DFT results

Calculations on cleavage on the (100) plane of CdSe (F-43m) (cut between atomic planes 1.53 Å apart, with Se outermost on one side and Cd on the other) with DFT (r2SCAN) (remark: not checked against measurements) yield a critical cleavage stress σc for rigid separation of 16.1 GPa and a separation δ at maximum traction of 0.97 Å.